DFT results

When the neutral Cl vacancy (V_Cl) in AlClS [P2_1/m, monoclinic] (48-atom supercell) is calculated with r2SCAN+D3(BJ), the net spin moment of the cell is 1 μB and the largest spin moment on one atom is 0.294 μB.

When Fe at the Zn position (Fe_Zn) in InN4PZn2 [Pmn2_1, orthorhombic] (1 of 8 replaced) is calculated with PBEsol, the net spin moment of the cell is 4.031 μB and the largest spin moment on one atom is 3.118 μB.

We ran PBEsol on P at the Se position (P_Se) in AgOSeY [R-3m, rhombohedral] (1 of 8 replaced) (remark: doubtful: the moment doesn't fit the electron count, so bands are partly filled on this k-mesh) and found that its net spin moment of the cell is 0.554 μB and its largest spin moment on one atom is 0.128 μB.

We ran LDA on a neutral native Hf interstitial (Hf_i) in HfRaS3 [Pm, monoclinic] (30-atom supercell) (remark: doubtful: the moment doesn't fit the electron count, so bands are partly filled on this k-mesh) and found that its net spin moment of the cell is 1.09 μB and its largest spin moment on one atom is 0.498 μB.

We ran PBEsol on a neutral Ga vacancy (next to 4 N) in GaAl3N3P [Cm] (32-atom cell) (remark: doubtful: the moment doesn't fit the electron count, so bands are partly filled on this k-mesh) and found that its net spin moment of the cell is 1.5 μB and its largest spin moment on one atom is 0.376 μB.

We ran PBEsol on a neutral Cs vacancy in Cs2SrMgBi2 [P-4m2] (24-atom cell) (remark: doubtful: the moment doesn't fit the electron count, so bands are partly filled on this k-mesh) and found that its net spin moment of the cell is 0.677 μB and its largest spin moment on one atom is 0.061 μB.

We ran r2SCAN+D3(BJ) on the neutral O vacancy (Vac_O) (site 1 of 3) in trivanadium heptaoxide [Pmmn, orthorhombic] (40-atom supercell) and found that its net spin moment of the cell is 6 μB and its largest spin moment on one atom is 1.171 μB.

We ran PBEsol on a neutral Al vacancy (site 3 of 3) in Al3GaN4 [P3m1] (32-atom cell) (remark: doubtful: the moment doesn't fit the electron count, so bands are partly filled on this k-mesh) and found that its net spin moment of the cell is 1.839 μB and its largest spin moment on one atom is 0.368 μB.

When Au at the W position (Au_W) in 2H-tungsten(IV) sulfide (1 of 8 replaced) is calculated with r2SCAN0 (remark: doubtful: a hybrid seldom loses a moment, so this one has probably kept a false state from its start), the net spin moment of the cell is 0.000 μB and the largest spin moment on one atom is 0.001 μB.

We ran PBEsol on Al at the Mg position (Al_Mg) in BaMgS4Si [P2_1/m, monoclinic] (1 of 4 replaced) (remark: doubtful) and found that its net spin moment of the cell is 0.307 μB and its largest spin moment on one atom is 0.053 μB.

When Co substituting for Pb in alpha-PbO2 [Pbcn] (1 in 8) is calculated with r2SCANh, the net spin moment of the cell is 5 μB and the largest spin moment on one atom is 3.243 μB.

We ran BEEF-vdW on Fe substituting for Si in Mg2GeSiN4 [Pmn21] (1 in 4) and found that its net spin moment of the cell is 4 μB and its largest spin moment on one atom is 3.016 μB.

When Tl substituting for Hg in MgHgZnSe3 [P3m1] (1 in 4) is calculated with vdW-DF2 (remark: doubtful: the moment doesn't fit the electron count, so bands are partly filled on this k-mesh), the net spin moment of the cell is 0.554 μB and the largest spin moment on one atom is 0.115 μB.

When a neutral O vacancy (site 2 of 2) in Sc2CoSnO6 [R3] (40-atom cell) is calculated with r2SCAN, the net spin moment of the cell is 12 μB and the largest spin moment on one atom is 2.627 μB.

When a neutral H interstitial (H_i) in Cl6HgInTl [P312, trigonal] (27-atom supercell) is calculated with PBEsol, the net spin moment of the cell is 1 μB and the largest spin moment on one atom is 0.384 μB.

We ran r2SCAN+rVV10 on a neutral N vacancy (site 1 of 2) in GeNO2 [Pm] (32-atom cell) and found that its net spin moment of the cell is 3 μB and its largest spin moment on one atom is 2.791 μB.

When Cl substituting for S in CsCuS [Cmcm] (1 in 12) is calculated with SOGGA, the net spin moment of the cell is 0.999 μB and the largest spin moment on one atom is 0.155 μB.

We ran r2SCAN on the neutral Ni vacancy (V_Ni) in Ni2PdSc [P4/mmm, tetragonal] (32-atom supercell) (remark: doubtful) and found that its net spin moment of the cell is 3.905 μB.

We ran PBEsol on Sc at the Sr position (Sc_Sr) in MoO6Sr3 [R-3, rhombohedral] (1 of 12 replaced) and found that its net spin moment of the cell is 1 μB and its largest spin moment on one atom is 0.194 μB.

When Se at the Cl position (Se_Cl) in CClLa2N3 [Cmmm, orthorhombic] (1 of 4 replaced) is calculated with r2SCAN (remark: doubtful), the net spin moment of the cell is 1 μB and the largest spin moment on one atom is 0.265 μB.

We ran PBEsol on the neutral N vacancy (V_N) (site 6 of 8) in ordered In0.75Ga0.125Al0.125N [Pm, monoclinic] (32-atom supercell) (remark: doubtful) and found that its net spin moment of the cell is 0.294 μB and its largest spin moment on one atom is 0.012 μB.

We ran r2SCAN on Co at the Hg position (Co_Hg) in mercury(II) telluride [F-43m, cubic] (1 of 16 replaced) and found that its net spin moment of the cell is 2.926 μB and its largest spin moment on one atom is 2.331 μB.

We ran HSE06 on P at the Se position (P_Se) (site 2 of 3) in Cd7Se6Te [I-4m2, tetragonal] (1 of 12 replaced) (remark: doubtful: a missing or small moment may come from starting with too little spin, or none) and found that its net spin moment of the cell is 0.000 μB and its largest spin moment on one atom is 0.000 μB.

We ran MS-B86bl on the neutral Nb vacancy (V_Nb) (5-fold site) in AlNb2O8Sc [Cm, monoclinic] (36-atom supercell) and found that its net spin moment of the cell is 5 μB and its largest spin moment on one atom is 1.273 μB.